First-principles data

PET-OMat-S (machine-learned potential) predicts that Zr4CuZnGa2 in R-3m has a C44 of 18.78 GPa, a ν_VRH of 0.427, a longitudinal wave velocity of the polycrystalline aggregate of 4.289 km s⁻¹, a v_t (polycrystal) of 1.528 km s⁻¹ and a Debye temperature (elastic) of 195.4 K.
TASK predicts that the barium aluminum hafnium oxide BaAl₂HfO₆ in No. 123 has a hole eff. mass (directional harmonic avg.) of 2.011 m_e.